Simulation summary

DFT-HSE06 run on CoGa2 (001) surface in Cmcm, 6.9-Å-thick slab finished: density of states within about 0.2 eV of the Fermi energy = 0.484 states/eV per atom
r2SCAN+D3(BJ) run on Na2Cu3Ge4O12 in P-1, substitutional antimony impurity at the germanium site (SbGe) (5-fold site), substituted fraction x = 1/8 (remark: not the ground state; doubtful: the cells may differ in a second way, such as a distortion that only some of them made, so their differences needn't come from the stated change) finished: calculated width of the largest electronic gap close to EF = 0.926 eV, calculated E_LUMO − E_HOMO = 0.000 eV
DFT (LDA) run on GaAlNP in Pmc21 (remark: doubtful: it includes the strain energy of another functional's geometry) finished: E_f = -0.74 eV/atom
DFT-r2SCAN run on Rh2Ni2AsP in P4mm, substitutional bismuth impurity at the arsenic site (BiAs), substituted fraction x = 1/4 finished: density of states within about 0.4 eV of the Fermi energy = 0.235 states/eV per atom